{"compound": "GaAlBi2", "space_group": "Pmc21", "method": "PBE+D3", "computed Eg [eV]": 0.00}
{"compound": "tungsten disulfide (WS₂)", "space_group": "P6₃/mmc, no. 194", "system": "under biaxial strain of +4.5% in the (0001) plane, other dimensions fixed", "method": "GLLB-SC", "computed Eg [eV]": 0.70, "experimental value": "unstrained WS2 (2H, P63/mmc): band gap 1.35 eV (single crystal, 300 K, indirect, optical absorption)"}